Simulation summary

| crystal | space group | case | theory | remark | result |
|---|---|---|---|---|---|
| GaIn5N6 | C222 | - | PBEsol | - | bulk modulus 143 GPa |
| Sr3BaAsSbBr2 | Pm | - | HSE06 | - | energy of mixing from Sr4AsSbBr2 and Ba4AsSbBr2 in the P2/m structure 0.093 meV/atom |
| Zn2SnSe4 | P-42m | - | HSE06 | - | volume 26 Å³ per atom |
| Zn3AuSr | Fmm2 | - | HSE06 | - | volume 21 Å³ per atom |
| SnCoMnTi | F-43m | - | r2SCAN | - | formation energy -0.1 eV per atom |
| InScN2 | I4_1/amd | (001)-plane biaxial strain: -0.75% | r2SCAN | - | volume 12 Å³ per atom |
| Hg2Cd4STe5 | P3m1 | (0001)-plane biaxial strain: +1% | M08-HX | - | calculated smallest direct gap 2.535 eV |
| Ca2OTe | P4/nmm | - | LDA | - | lowest optical phonon at the zone centre (negative if imaginary) 59.80 cm⁻¹ |
| Au3Cr | Pm-3m | - | PBEsol | - | density of states within about 0.2 eV of the Fermi level 0.481 states/eV per atom; mean Fermi velocity 4.772 10⁵ m/s; spin polarisation near the Fermi level 4.74 %; largest spin moment on one atom 3.699 μB |
| Hg2Mg4Se4TeS | Cm | - | PET-MAD-S 1.6 (machine-learned potential) | without LO-TO splitting | highest zone-center phonon 335 cm⁻¹ |
| InAlWO6 | P-31c | +2% biaxial strain in the (0001) plane | r2SCAN | - | energy relative to the unstrained cell 10.53 meV/atom; mean in-plane stress, positive in tension 7.562 GPa |
| ZnRh2Ta | P4/mmm | - | optB86b-vdW | - | volume 15 Å³ per atom |